Calculated properties

When monoclinic (P21/c) Hf0.5Zr0.5O2 with V on 12.5% of the cation sites and N on 6.25% of the anion sites (stress-free, one quasi-random Hf14Zr14V4O60N4 cell) is calculated with LDA (remark: not checked against measurements), the shortest edge of the pseudocubic cell is 5.039 Å, the middle edge of the pseudocubic cell is 5.115 Å and the longest edge of the pseudocubic cell is 5.249 Å. When a Ga atom (bonded to 4 O at 1.81 to 1.89 Å) (the lower in coupling of 2 such) in amorphous Ga-Zn oxide (Ga:Zn = 1:2) (defect-free, quenched sample 1) is calculated with HSE06 on r²SCAN geometries (remark: such values missed their lab check; a learned potential made the glass; the sign means little, as η is near 1), the quadrupole coupling C_Q of ⁷¹Ga is 10.4 MHz.